Calculations on MgBa2S2I2 (100) (I4/mmm) (7.4 Å film) with HISS yield a calculated smallest direct gap of 3.368 eV.

Calculations on the neutral silver vacancy in AgYSrSe3 (C2/m) (36-atom cell) with HSE06 yield a calculated widest gap near the Fermi level of 1.652 eV and a calculated gap between filled and empty levels of 0.000 eV.

With r2SCAN, we obtain for neutral interstitial hydrogen in InSeS (P2_1/c) (24-atom cell, from the pure elements) a formation energy of 0.7 eV.

Calculations on Al6PAsSb4 (P1) with LDA yield a calculated widest gap near the Fermi level of 0.821 eV and a calculated gap between filled and empty levels of 0.821 eV.

With MS-PBEl, we obtain for Pt3W (100) (Pmmn) (4.5 Å film) a density of states within about 0.2 eV of the Fermi level of 0.769 states/eV per atom.

Calculations on NbRbCs2OF5 (I4mm) with r2SCAN+D3(BJ)-ATM yield a volume of 21 Å³/atom.

With HSE06, we obtain for bismuth substituting for indium in orthorhombic indium monosulfide (12.5% Bi) a calculated gap between filled and empty levels of 0.000 eV.

With SevenNet-0 (machine-learned potential), we obtain for Ga3Ni2Ca2 (C2/m) a volume of 19 Å³/atom.

With HSE06, we obtain for Cd2Th (10-11) (P6/mmm) (13.3 Å film) a calculated band gap of 0.0 eV.

Calculations on boron substituting for carbon in ZnBaCO3F2 (P6_3/m) (25% B) with r2SCAN yield a net spin moment of the cell of 1 μB and a largest spin moment on one atom of 0.203 μB.

With HSE06, we obtain for Mg3ZnC4N8 (R-3m) a formation energy of -0.5 eV/atom.

Calculations on a neutral phosphorus antisite on the arsenic site (site 3 of 4) in In7PAs4Sb2 (P1) (28-atom cell, from the pure elements) with HSE06 (remark: doubtful: it includes the strain energy of another functional's geometry) yield a formation energy of 0.1 eV.

With r2SCAN, we obtain for OsRuBa6N6O (R3) (remark: doubtful: the cells may be in different spin or electronic states, so their differences needn't come from the stated change) a net magnetic moment of 0.3 μB/atom.

Calculations on TiMoNi2Al4 (Pmm2) with PBEsol+DMFT yield a largest lasting moment of a d shell in the paramagnet of 0.225 μB and a largest instantaneous moment of a d shell of 1.744 μB.

Calculations on TaTi2Si6 (C222) with optB86b-vdW (remark: doubtful: it includes the strain energy of another functional's geometry) yield a formation energy of -0.5 eV/atom.

Calculations on the neutral barium vacancy in barium titanate (BaTiO3) (Pm) (30-atom cell) with r2SCAN yield a calculated widest gap near the Fermi level of 2.203 eV and a calculated gap between filled and empty levels of 0.000 eV. Measurements on undoped BaTiO3 (tetragonal, P4mm) find a band gap of 3.2 eV.

With optB88-vdW, we obtain for a neutral Nb-on-W antisite in Nb2VWC3 (R3m) (28-atom cell) a density of states within about 0.4 eV of the Fermi level of 0.410 states/eV per atom.

With HLE16, we obtain for neutral interstitial copper in Sn2Ge5Si5 (P-4m2) (48-atom cell) a calculated widest gap near the Fermi level of 0.312 eV and a calculated gap between filled and empty levels of 0.000 eV.

Calculations on selenium substituting for arsenic (site 1 of 3) in B6PAs3Sb2 (P3m1) (1 in 12) with BEEF-vdW yield a calculated gap between filled and empty levels of 0.000 eV.

Calculations on ordered SrMg0.8Zn0.2 (P4/mmm) with BEEF-vdW (remark: doubtful: it includes the strain energy of another functional's geometry) yield a formation energy of -0.1 eV/atom.

With LDA, we obtain for VCrRbCl6 (11-20) (P312) (12.4 Å film) an electron affinity of 4.8 eV.

With r2SCAN, we obtain for NiOsY2Si4 (Pm) a lattice constant a of 4.062 Å, a lattice constant b of 4.004 Å, a lattice constant c of 8.641 Å, a density of 6.554 g/cm³, a mean distance to the nearest neighbour of 2.487 Å and a mean distance from Si to its 3 nearest neighbours of 2.363 Å.

Calculations on GaCo3Mg2 (10-10) (P6_3/mmc) (12.6 Å film) with HSE06 yield a density of states within about 0.2 eV of the Fermi level of 0.235 states/eV per atom, a spin polarisation near the Fermi level of 11.71 % and a largest spin moment on one atom of 1.919 μB.

Calculations on the (10-11) surface of V4C3 (R-3m) (5.0 Å film) with PET-OMat-S (machine-learned potential) yield a surface energy of 3.2 J/m2.